Calculations on a gain peak (mostly the C-H stretch of CH bonded to two C and Hf; the lower in wavenumber of 2 such) in the infrared difference spectrum (after less before, reacting groups only, field normal to the surface, 20 cm-1 line width) of the step O-H* + HfCp2Cl2 → O-Hf(C5H5)2Cl* + HCl on OH-terminated α-cristobalite SiO₂(101) with 4.9 single Si-OH groups per nm² (1.6 nm² cell) with r2SCAN+rVV10 (remark: such values missed their lab check in r2SCAN+rVV10; the product may have lower forms) yield a harmonic wavenumber of 3209 cm-1.